{"compound": "HfZr2SnS8", "space_group": "P3m1, no. 156", "method": "r2SCAN+D3(BJ)", "lattice parameter along the a axis [Å]": 3.657, "cell length c [Å]": 23.51}
{"compound": "La3Zn2Ga", "space_group": "Cmmm, no. 65", "method": "r2SCAN meta-GGA", "heat of formation [eV atom⁻¹]": -0.43}
{"compound": "CaPt2GeSi", "space_group": "P4/nmm, no. 129", "system": "neutral interstitial Pt (Pt_{i}), vs. pure elements, 30 atoms/cell", "method": "WC", "remark": "doubtful: it includes the strain energy of another functional's geometry", "formation energy E_f [eV]": 1.01}
{"compound": "ZrCd", "space_group": "P4/nmm, no. 129", "system": "neutral Cd monovacancy (VCd), supercell of 36 atoms", "method": "r2SCAN+rVV10", "density of states within about 0.4 eV of the Fermi energy [states/eV per atom]": 0.691}
{"compound": "KHO", "space_group": "P21/c", "system": "(010) surface, 3.9 Å film", "method": "HSE06 hybrid DFT", "calculated minimum direct band gap [eV]": 4.315}
{"compound": "Sc5Sb3S", "space_group": "P63/mcm", "method": "r2SCAN+SOC", "density of states within about 0.4 eV of the Fermi energy [states/eV per atom]": 0.681}
{"compound": "Ti3Ir2Pd", "space_group": "P4/mmm, no. 123", "method": "r2SCAN meta-GGA", "density of states within about 0.4 eV of the Fermi energy [states/eV per atom]": 1.014}
{"compound": "MgY6Ru5", "space_group": "Immm", "method": "DFT (PBEsol)", "Θ_D (elastic) [K]": 299.5}
{"compound": "TaAsO5", "space_group": "P4/n, no. 85", "method": "r2SCAN meta-GGA", "volume per atom [Å^3/atom]": 12.4}
{"compound": "SrZnSb2", "space_group": "I4/mmm", "system": "neutral Sr vacancy, 40-atom cell, from the pure elements", "method": "TM", "remark": "doubtful: it includes the strain energy of another functional's geometry", "formation energy E_f [eV]": 3.38}
{"compound": "Y2ZrSb3", "space_group": "I4/mmm, no. 139", "method": "DFT (PBEsol)", "C33 [GPa]": 196.5, "C44 [GPa]": 24.50, "polycrystalline Poisson's ratio ν (Hill average)": 0.269, "longitudinal wave speed c_L in a polycrystal [km s⁻¹]": 4.491, "transverse wave speed c_T in a polycrystalline solid [km s⁻¹]": 2.525, "Θ_D (elastic) [K]": 279.3}
{"compound": "tetragonal lead titanate", "space_group": "P4mm, no. 99", "system": "Ga at the Pb position (GaPb), with 25% gallium", "method": "DFT (PBEsol)", "M_tot per cell [Bohr magnetons]": 1}
{"compound": "Sr2CuPd", "space_group": "Cm, no. 8", "method": "DFT (PBEsol)", "volume per atom [Å^3/atom]": 30.9}
{"compound": "CsK2Au3C6", "space_group": "C2/m, no. 12", "method": "r2SCAN meta-GGA", "heat of formation [eV atom⁻¹]": 0.08}
{"compound": "Cd2HgZnTe4", "space_group": "P-42m, no. 111", "system": "neutral interstitial Te (Te_{i}), supercell of 32 atoms", "method": "HSE06 hybrid DFT", "remark": "doubtful", "calculated widest DOS gap near the Fermi level E_F [eV]": 0.968, "calculated energy of the lowest unoccupied state relative to the highest occupied state [eV]": 0.968}
{"compound": "NiAs-type AuSn", "method": "SCAN", "density of states within about 0.4 eV of the Fermi energy [states/eV per atom]": 0.322}
{"compound": "CoNi3Au2Cu2N2", "space_group": "Fmmm, no. 69", "method": "HSE06 hybrid DFT", "remark": "doubtful", "calculated bandgap energy [eV]": 0.00}
{"compound": "Hf6O", "space_group": "P-31m", "system": "neutral H interstitial, 28-atom cell", "method": "r2SCAN meta-GGA", "density of states within about 0.4 eV of the Fermi energy [states/eV per atom]": 0.566}
{"compound": "MnRh2Al", "space_group": "Fm-3m", "method": "DFT-LDA", "density of states within about 0.4 eV of the Fermi energy [states/eV per atom]": 0.576, "spin polarisation near the Fermi level [%]": 78.27, "largest single-site spin moment (m_max) [Bohr magnetons]": 3.202, "MCA energy (positive for easy-axis anisotropy) [meV atom⁻¹]": 0.000, "volumetric magnetocrystalline anisotropy K_mc (positive for easy axis, negative for easy plane) [MJ/m³]": 0.000, "atomic orbital magnetic moment (most magnetic element) [Bohr magnetons]": 0.040}
{"compound": "TiHf5NbC7", "space_group": "Cm, no. 8", "system": "neutral antisite Nb on the Hf sublattice (NbHf) (site 5 of 5), vs. pure elements, 42 atoms/cell", "method": "PET-MAD-S 1.6 (machine-learned potential)", "formation energy E_f [eV]": 0.56}
{"compound": "Ca3FeN3", "space_group": "Cmcm", "system": "(001) surface, 7.4 Å film", "method": "HSE06 hybrid DFT", "net magnetization [μB/atom]": 0.43}
{"compound": "WPd12", "space_group": "Im-3", "system": "(001) surface, 7.3 Å film", "method": "HSEsol", "remark": "doubtful: it includes the strain energy of another functional's geometry", "γ_surf [J m-2]": 1.86}
{"compound": "(001) La3NPBi surface", "space_group": "P21/m, no. 11", "system": "film thickness 9.3 Å", "method": "WC", "remark": "doubtful: it includes the strain energy of another functional's geometry", "γ_surf [J m-2]": 0.73}
{"compound": "CaRhGa3", "space_group": "I4mm", "system": "neutral Ga vacancy (8-fold site), 25-atom cell", "method": "rMS-RPBEl", "density of states within about 0.4 eV of the Fermi energy [states/eV per atom]": 0.506}